Task: estimate the scalar-relativistic r2SCAN result for a pair of neutral Kr and Te atoms in vacuum (μ < 0 if Te is δ−, lowest-energy electronic solution found).
Answer: electric dipole moment at an internuclear distance of 2.2 Å -3.48 D, electric dipole moment at an internuclear distance of 2.4 Å -3.15 D, electric dipole moment at an internuclear distance of 2.6 Å -2.76 D, electric dipole moment at an internuclear distance of 2.8 Å -1.49 D, electric dipole moment at an internuclear distance of 3 Å -1.10 D and electric dipole moment at an internuclear distance of 3.25 Å -0.71 D

Q: What does rev-vdW-DF2//r2SCAN+rVV10 give for the reaction H* + H* → H2(g) (recombinative desorption) at neighbouring atoms of two dimers in one row (Si-H and Si-H) on H-covered pseudomorphic Si0.5Ge0.5(001)-2×1 with the in-plane lattice of Si, film strain −2.0% (2.36 nm² supercell) (remark: not checked against measurements; one random arrangement of the alloy)?
A: The ΔE_rxn (separated products) is 2.29 eV, the ΔEr to the adsorbed product state, prior to desorption is 2.22 eV and the desorption energy of the gaseous product is 0.07 eV.

Q: What does r²SCAN give for Ni at the Σ19 (116)[1-10] symmetric tilt grain boundary in bcc Mo (substituting for Mo 2.3 Å from the boundary plane, one solute atom per 0.61 nm²) (remark: this method missed its lab check)?
A: The segregation energy ΔE_seg from a bulk Mo substitutional site (negative if bound) is -0.60 eV.

Q: What does r2SCAN+rVV10 give for one Co atom on a free-standing octahedral (1T) PtSe2 monolayer missing one Se atom from its upper face (at its adsorption site for approach from above)?
A: The Bader charge of Co is 0.58 e, the Hirshfeld moment on Co is 1.91 μ_B, the total spin moment of the cell is 1 μ_B and the d_min(Co–Pt) is 2.42 angstrom.

Q: What does RPBE-D3//r2SCAN+rVV10 give for AlMe2Cl adsorbed on bare rutile SnO2(110) (coverage 0.78 per nm², reacted: split into AlCH3Cl (on O) and CH3 (on O), 1 Al-C bond opened) (remark: not checked against measurements; electrons probably enter the slab's conduction band, so it's sensitive to the cell and method; depends on the slab's thickness; counts from the monomer, though the vapour can be largely dimers; other products may be lower)?
A: The reactive chemisorption energy, gas-phase reference (negative = exothermic) is -3.95 eV.

Q: What does ωB97M-V//ωB97X-D3(BJ) give for the gas-phase ion-pair formation e⁻ + GeMeBr → GeMe⁺ + Br⁻ + e⁻ (remark: not checked against measurements)?
A: The Eth (thermochemical, 0 K) is 7.16 eV.

Q: What does G0W0@r2SCAN + r2SCAN+rVV10 relaxation energies give for Mo-site Zr in 2H-MoSe2 (remark: less sure for a partly filled d or f shell; not converged with the cell's size; not checked against measurements)?
A: The (1-/2-) level relative to the valence band maximum is 0.69 eV.

Q: What does HSE06 give for C-site Na in 4H-SiC (at the 2b Wyckoff position with 4 Si nearest neighbours, average distance 1.88 Å) (remark: a further charge may be stable)?
A: The maximum stable charge state is 3 e and the lowest charge state that is stable is -1 e.

Q: What does r2SCAN+rVV10 give for the band of the symmetric In-C stretch of CH3 bonded to In (one mode per cell) at the reacting site after the step O-H* + InMe3 → O-InMe2* + CH4 on SiO2(101) (α-cristobalite, 4.9 single silanols/nm²) (1.6 nm² surface cell) (remark: such values missed their lab check in r2SCAN+rVV10; the product may have lower forms)?
A: The ν̃_harm is 484 cm^-1 and the harmonic wavenumber ν̃ of the deuterated analogue (D instead of H) is 440 cm^-1.

Task: estimate the r2SCAN+rVV10 result for a free-standing (011) film of 8 cation layers cut from monoclinic (P21/c) Hf0.5Zr0.5O2 (Hf and Zr in alternate planes, with 1 × (O replaced by NH) on each face per 38 Å² cell) (remark: not checked against measurements; sensitive to the arrangement of H).
Answer: separation of cation layers 7 and 8 (layer 1 at the face with the higher vacuum level) 1.316 angstrom

Task: estimate the r²SCAN result for an In atom (bonded to 5 O; 3.79 Å from the defect) at interstitial H (charge +1; as a hydroxyl; nearest metals In at 2.5 Å, In at 2.6 Å, Zn at 2.7 Å, In at 2.8 Å and Zn at 2.8 Å) in In-Ga-Zn oxide (amorphous, 1:1:2 metal atomic ratio) (remark: not checked against measurements; a learned potential made the glass; without the cell's charged background, about 0.2 eV higher per unit of positive charge; with the core hole its sign may differ).
Answer: ΔEB(In 1s, initial state) with respect to the pristine-film In average -0.32 eV and initial-state indium 1s core-electron binding energy minus that of the same atom without the defect 0.02 eV

Task: estimate the r2SCAN+rVV10 result for Ti(OMe)4 adsorbed on fluorinated monoclinic HfO2(-111), with 18.3 F per nm² (non-dissociative adsorption, θ = 0.76 nm⁻²) (remark: not checked against measurements; counts from the monomer, though the vapour can be largely dimers; the surface is metastable, as it has a lower form; a bond of the surface opens).
Answer: adsorption energy, negative when adsorption is favourable -2.44 eV

Task: estimate the PBEsol ΔSCF on r2SCAN+rVV10 geometries result for a surface Ta atom (bonded to 5 N, and to O of the adsorbate; 0.3 Å below the adsorbate-free surface's top heavy atom; one of 2 alike) beside intact adsorbed MoO2Cl2 on bare cubic TaN(100), distorted (coverage 0.65 per nm²) (remark: its lab check passed, but had no case like this; the thin slab distorts; the surface is metastable, as it has a lower form; the slab is probably too thin, so it may be 0.4 eV off).
Answer: ΔEB(Ta 4f7/2) relative to the substrate line 0.12 eV

Task: estimate the ωB97M-V/C-PCM//B3LYP-D4 result for the aqueous cleavage of the Si-O bond of Si(OH)F2-OH by OH⁻ (1 M etchant, 3 more waters treated explicitly, associative channel) (remark: this method missed its lab check; the change with temperature is unreliable).
Answer: log₁₀(k_TST/s⁻¹) per bond (80 °C, [etchant] = 1 M) 2.8

Task: estimate the r²SCAN result for N-site P in ordered In0.125Al0.875N (Cm, monoclinic) (ordered alloy, Wyckoff position 2a, coordinated by 4 Al at an average distance of 1.94 Å) (remark: this charge state isn't settled).
Answer: closest phosphorus–nitrogen distance, charge state +6 1.69 angstrom, off-centre displacement of the P atom at charge +6 1.57 angstrom, closest phosphorus–nitrogen distance, charge state +3 1.74 angstrom, off-centre displacement of the P atom at charge +3 0.48 angstrom, closest phosphorus–nitrogen distance, charge state +2 1.85 angstrom and off-centre displacement of the P atom at charge +2 0.37 angstrom

Q: What does r2SCAN ΔSCF give for an O atom (of a hydroxyl; neighbours Zn at 2.03 Å (which has 4 O), In at 2.14 Å (6 O), In at 2.44 Å (6 O); H at 0.973 Å; 0.97 Å from the defect) at interstitial H (charge +1; as a hydroxyl; nearest metals Zn at 2.4 Å, In at 2.6 Å, In at 2.6 Å, Ga at 2.9 Å and Ga at 3.0 Å) in In-Ga-Zn oxide (amorphous, 1:2:1 metal atomic ratio) (remark: a learned potential made the glass; without the cell's charged background, about 0.2 eV higher per unit of positive charge)?
A: The EB(O 1s) − ⟨EB(O 1s, defect-free film)⟩ is 1.01 eV.